the gas-phase oxidative addition Ru(CH3)Cp(CO) + H2O → RuH(CH3)Cp(OH)(CO) was studied in ωB97X-D3(BJ), where its Hirshfeld charge on the Ru in the first reactant equals 0.32 e, its O-H distance (reacting bond in the second reactant) equals 0.96 Å, its O-H Mayer bond order (reacting bond in the second reactant) equals 1.00 and its Hirshfeld charge on the O in the second reactant equals -0.33 e.

Within ωB97X-D3(BJ), the bimolecular oxidative-addition reaction between Ru(CO)3(g) and HF(g) producing RuHF(CO)3(g) is found to have a Hirshfeld charge on the Ru in the first reactant of 0.20 e, a F-H distance (reacting bond in the second reactant) of 0.93 Å, a F-H Mayer bond order (reacting bond in the second reactant) of 0.97 and a Hirshfeld charge on the F in the second reactant of -0.22 e.